DFT results

Ti3Ru4Cu [R-3m] by DFT-HSE06 (remark: doubtful: it includes the strain energy of another functional's geometry) -> formation energy -0.6 eV/atom
CaCrOSe [Pmn21] by DFT-PBEsol -> formation energy -1.6 eV/atom
SnPb4Se2Te3 [R3m] by PET-OMAD-S (machine-learned potential) -> formation energy -0.4 eV/atom
RbTaOI2Br2 [C2] by SevenNet-l3i5+D3(BJ) (machine-learned potential) -> formation energy -1.6 eV/atom
ZrMn2As2 [I4/mmm] by DFT-PBEsol -> formation energy -0.4 eV/atom
LiLuSTe [P3m1] by mBEEF -> formation energy -1.7 eV/atom
ordered Y2Si0.5Ge1.5O7 [Pm] by DFT-r2SCAN -> formation energy -3.0 eV/atom
Al4N2PSb [Cm] by DFT-PBEsol -> formation energy -0.4 eV/atom
MgAgZn4Al6 [C2/m] by vdW-DF2 -> formation energy 0.0 eV/atom
MnSb2 [I4/mcm] by PET-OMat-S (machine-learned potential) -> formation energy 0.0 eV/atom
Hf2Ru [P-3m1] by AM05 (remark: doubtful: it includes the strain energy of another functional's geometry) -> formation energy -0.3 eV/atom
NbCuIn2 [P4/mmm] by MACE-MPA-0 (machine-learned potential) -> formation energy 0.0 eV/atom